Computed values

Compound, Symmetry, System, Theory, Remark, Result
(100)-oriented W3Si4 surface, No. 139, 7.9 Å slab, r2SCAN meta-GGA, -, density of states within about 0.2 eV of the Fermi level 0.490 states/eV per atom
(010)-oriented Ca3Ni2Sn4 surface, No. 12, 9.1 Å slab, BEEF-vdW, -, density of states within about 0.2 eV of the Fermi level 0.643 states/eV per atom
NiAgF2, No. 166, -, r2SCAN meta-GGA, doubtful, density of states within about 0.2 eV of the Fermi level 0.134 states/eV per atom; spin polarisation near the Fermi level -49.76 %
(11-20)-oriented CoNiSn4 surface, No. 166, 8.7 Å slab, HSE06 hybrid DFT, doubtful, density of states within about 0.2 eV of the Fermi level 0.432 states/eV per atom
LaYS2, R-3m, -, HSE06 hybrid DFT, -, density of states within about 0.2 eV of the Fermi level 0.409 states/eV per atom; mean Fermi velocity 7.376 10⁵ m/s
Ta2Nb, No. 164, -, v2-sregTM, -, density of states within about 0.2 eV of the Fermi level 1.284 states/eV per atom; mean Fermi velocity 3.865 10⁵ m/s
(010)-oriented La6CuSe5 surface, No. 12, 12.7 Å slab, HSEsol, -, density of states within about 0.2 eV of the Fermi level 0.426 states/eV per atom
(110)-oriented NbMo2 surface, No. 139, 13.4 Å slab, HISS, -, density of states within about 0.2 eV of the Fermi level 0.535 states/eV per atom
(010)-oriented HfIrAl2 surface, No. 63, 14.3 Å slab, r2SCAN+SOC, -, density of states within about 0.2 eV of the Fermi level 0.351 states/eV per atom
Ir3Rh2, No. 139, -, HSE06 hybrid DFT, -, density of states within about 0.2 eV of the Fermi level 0.830 states/eV per atom
(100)-oriented TaIr surface, No. 141, 9.7 Å slab, r2SCAN+rVV10, -, density of states within about 0.2 eV of the Fermi level 0.719 states/eV per atom
Ca4Zn3Sn, No. 166, -, r2SCAN+SOC, -, density of states within about 0.2 eV of the Fermi level 0.631 states/eV per atom
(110)-oriented Ra2Si surface, No. 225, 11.4 Å slab, GGA-PBEsol, -, density of states within about 0.2 eV of the Fermi level 0.577 states/eV per atom
V2Mo, No. 139, -, mBEEF, -, density of states within about 0.2 eV of the Fermi level 1.198 states/eV per atom; mean Fermi velocity 3.970 10⁵ m/s
(100)-oriented Au3Sn2Sb surface, No. 15, 10.2 Å slab, r2SCAN meta-GGA, -, density of states within about 0.2 eV of the Fermi level 0.291 states/eV per atom
NbNi2, -, "(001) slab, ca. 11 Å thick, in the ordered crystal's own setting, outermost Nb sites occupied by W", HSE06 hybrid DFT, -, density of states within about 0.2 eV of the Fermi level 0.492 states/eV per atom
Fe2Ir3Zn, No. 123, -, PBEsol+SOC, -, "density of states within about 0.2 eV of the Fermi level 0.940 states/eV per atom; largest spin moment on one atom 1.726 μB; largest orbital moment on one atom, in size 0.101 μB"
(001)-oriented Ni6Cu5Al surface, No. 71, 5.3 Å slab, GGA-PBEsol, -, density of states within about 0.2 eV of the Fermi level 1.175 states/eV per atom
(010)-oriented MnFe3Co surface, No. 44, 5.2 Å slab, GGA-PBEsol, -, density of states within about 0.2 eV of the Fermi level 1.228 states/eV per atom; spin polarisation near the Fermi level -12.23 %; largest spin moment on one atom 2.865 μB
(110)-oriented Heusler ZrNi2Ga surface, No. 225, 6.4 Å slab, r2SCAN meta-GGA, doubtful, density of states within about 0.2 eV of the Fermi level 0.504 states/eV per atom
V5Co, Cmmm, "(010) surface, 12.2 Å film", DFT-LDA, -, density of states within about 0.2 eV of the Fermi level 1.357 states/eV per atom
Ru4RhPt3, P4mm, -, DFT-LDA, -, density of states within about 0.2 eV of the Fermi level 1.136 states/eV per atom
Rh2CoAl, P3m1, "(11-20) surface, 5.4 Å film", GGA-PBEsol, -, density of states within about 0.2 eV of the Fermi level 1.250 states/eV per atom; spin polarisation near the Fermi level -12.20 %; largest spin moment on one atom 1.515 μB
CaLaSe2, No. 141, -, v2-sregTM, -, density of states within about 0.2 eV of the Fermi level 0.408 states/eV per atom